Computed values

Crystal  Symmetry  Method  Remark  Result
magnesium cadmium telluride MgCdTe2  Pmn21, no. 31  r2SCAN and r2SCAN+rVV10  signs depend on the cell's orientation  ions' part of the Pockels coefficient (r33) -0.53 pm/V; ions' part of the Pockels coefficient (r13) 0.38 pm/V; ions' part of the Pockels coefficient (r51) 0.28 pm/V; ions' part of the Pockels coefficient (r23) 0.26 pm/V; ions' part of the Pockels coefficient (r42) 0.21 pm/V
Cu3TeS3F  R3m, no. 160  DFT (r2SCAN)  signs depend on the cell's orientation  ions' part of the Pockels coefficient (r22) -0.57 pm/V; ions' part of the Pockels coefficient (r33) 1.25 pm/V; ions' part of the Pockels coefficient (r13) 0.51 pm/V; ions' part of the Pockels coefficient (r51) -1.77 pm/V
Ca7H12Cl2  P-6, no. 174  DFT (r2SCAN)  signs depend on the cell's orientation  ions' part of the Pockels coefficient (r22) 0.13 pm/V; ions' part of the Pockels coefficient (r11) -0.01 pm/V
silver hafnium fluoride Ag2HfF6  P-62m, no. 189  DFT (r2SCAN)  signs depend on the cell's orientation  ions' part of the Pockels coefficient (r11) 1.06 pm/V
Al2Se2S  Imm2, no. 44  r2SCAN and r2SCAN+rVV10  signs depend on the cell's orientation  ions' part of the Pockels coefficient (r51) 1.00 pm/V; ions' part of the Pockels coefficient (r23) 0.01 pm/V; ions' part of the Pockels coefficient (r42) 0.10 pm/V; ions' part of the Pockels coefficient (r13) -0.19 pm/V; ions' part of the Pockels coefficient (r33) -0.21 pm/V
BaAg2GeSe2S2  C2  r2SCAN and r2SCAN+rVV10  signs depend on the cell's orientation  ions' part of the Pockels coefficient (r32) 2.62 pm/V; ions' part of the Pockels coefficient (r12) -2.15 pm/V; ions' part of the Pockels coefficient (r43) 2.42 pm/V; ions' part of the Pockels coefficient (r61) -1.66 pm/V; ions' part of the Pockels coefficient (r41) -0.62 pm/V; ions' part of the Pockels coefficient (r63) 0.73 pm/V
rubidium lithium chromium oxide RbLiCrO4  P31c, no. 159  DFT (r2SCAN)  signs depend on the cell's orientation  ions' part of the Pockels coefficient (r33) -1.15 pm/V; ions' part of the Pockels coefficient (r51) 0.31 pm/V; ions' part of the Pockels coefficient (r11) -0.06 pm/V; ions' part of the Pockels coefficient (r13) 0.06 pm/V
RbB5O6(OH)4·2H2O  Aea2  r2SCAN and r2SCAN+rVV10  signs depend on the cell's orientation  ions' part of the Pockels coefficient (r42) -1.04 pm/V; ions' part of the Pockels coefficient (r23) -0.82 pm/V; ions' part of the Pockels coefficient (r33) 0.63 pm/V; ions' part of the Pockels coefficient (r51) 0.16 pm/V; ions' part of the Pockels coefficient (r13) 0.11 pm/V